Simulation summary

crystal	symmetry	case	method	result
Cd2HfZn3	P4/mmm	-	PBEsol	bulk modulus K 88 GPa
Ga2BiSbSe4Te2	Cm	on the lattice of In2BiSbSe4Te2	r2SCAN+D3(BJ)	lowest q = 0 optical phonon frequency ν_opt (minus sign if imaginary) 29.19 cm⁻¹
RbCdSbBr3Cl3	P1	-0.8% uniaxial strain along [100]	PBEsol	atomic volume 34.5 Å³ per atom
LiCuGa2Se2S2	C2	-	r2SCAN	atomic volume 20.7 Å³ per atom
K2AgIrH6	P-3m1	-	MACE-MPA-0 (machine-learned potential)	elastic tensor component C11 27.57 GPa; elastic tensor component C12 14.10 GPa; elastic tensor component C13 0.53 GPa; elastic tensor component C33 137.8 GPa; elastic tensor component C44 -4.47 GPa
Ra3SrTe4	Cmmm	-	PBEsol	lowest q = 0 optical phonon frequency ν_opt (minus sign if imaginary) 34.56 cm⁻¹; orientationally averaged electronic relative permittivity ε_r,∞ 6.059; directionally averaged long-wavelength refractive index 2.462
Ta3W2Ru	P4/mmm	-	r2SCAN+rVV10	E_f -0.25 eV atom⁻¹
CdPb3Sn2S6	Pm	at 1.5 GPa	PBEsol	lowest q = 0 optical phonon frequency ν_opt (minus sign if imaginary) 24.32 cm⁻¹
Hf2Nb2Ga	I4/mmm	-	r2SCAN	ab-plane electron-phonon resistivity at room temperature 25.65 μΩ cm; c-axis resistivity due to electron-phonon scattering at room temperature 78.47 μΩ cm; λ_e-ph 0.777; conduction-electron mean free path at room temperature 2.894 nm
Mg2ZnO3	Immm	+1.6% uniaxial strain along [001]	r2SCAN	atomic volume 9.5 Å³ per atom
HgAl2SnBr4	C2/m	-	PET-MAD-S 1.6 (machine-learned potential)	atomic volume 33.6 Å³ per atom
Li2CdSnTe2Se2	Fmm2	-	HISS	atomic volume 29.0 Å³ per atom